DFT results

| formula | symmetry | method | result |
|---|---|---|---|
| ZrOSCl6 | P21/c | r2SCAN+rVV10 | electron mass (at 12° from the normal to the bc plane) 2.2 m_e; electron mass (at 12° from c) 4.7 m_e; electron mass (along b) 9.7 m_e |
| NaCuBr4 | P21/c | r2SCAN+rVV10 | electron mass (at 6° from the normal to the ab plane) 0.63 m_e; electron mass (at 6° from a) 0.97 m_e; electron mass (along b) 2.4 m_e |
| Li4GdBiO6 | C2 | r2SCAN meta-GGA | electron mass (at 5° from [10−1]) 0.86 m_e; electron mass (across that direction) 0.53 m_e |
| KAg2SbS4 | I-42m | r2SCAN+rVV10 | electron mass (in the ab plane) 0.26 m_e; electron mass (along c) 0.32 m_e |